{"formula": "CCHCCHCO adsorbed on Co(0001)", "xc": "rev-vdW-DF2", "shortest bond from adsorbate C to surface Co [Å]": 1.84, "shortest bond from adsorbate O to surface Co [Å]": 1.97, "longest C-C bond length within the adsorbate [Å]": 1.44, "C-H bond length within the adsorbate [Å]": 1.10, "C-O bond length within the adsorbate [Å]": 1.30}
{"formula": "C2 adsorbed on Co/Si-terminated CoSi(100)", "xc": "rev-vdW-DF2", "shortest bond from adsorbate C to surface Co [Å]": 1.86, "shortest bond from adsorbate C to surface Si [Å]": 1.96, "C-C bond length within the adsorbate [Å]": 1.33}
{"formula": "HCN/CoAl(110) with mixed Al/Co termination", "xc": "rev-vdW-DF2", "shortest bond from adsorbate C to surface Co [Å]": 2.02, "shortest bond from adsorbate C to surface Al [Å]": 2.18, "shortest bond from adsorbate N to surface Al [Å]": 1.86, "shortest bond from adsorbate N to surface Co [Å]": 1.99, "C-H bond length within the adsorbate [Å]": 1.10, "C-N bond length within the adsorbate [Å]": 1.31}
{"formula": "cyclo[CH₂CH₂CHCHCH]/CoSi₂(111) adsorption system (Si-terminated surface)", "xc": "rev-vdW-DF2", "shortest bond from adsorbate C to surface Co [Å]": 2.03, "shortest bond from adsorbate C to surface Si [Å]": 1.93, "longest C-C bond length within the adsorbate [Å]": 1.55}